At the HSE06 hybrid DFT level, MgPbSSe (P2/m) shows a calculated max. energy gap near EF of 1.208 eV and a calculated energy gap between occupied and unoccupied states of 1.208 eV.
At the HSE06+D3 level, a sheet of SiBiTe3 (R-3) (3 layers) shows a mean nearest-neighbour (NN) spacing of 2.599 Å, a vertical distance between the top and bottom atoms of 18.58 Å and a mean layer spacing of 7.313 Å.
At the r2SCAN meta-GGA level, neutral V_Pd (site 2 of 3) in Sr₂CaPd₄In₃ (P4̄m2) (30-atom host supercell, chemical potentials taken from the elemental phases) shows a formation energy of 1.0 eV.
According to AM05, the (110) surface of BaScCuTe3 (P21/m) (7.6 Å film) has an ionization energy of 4.0 eV.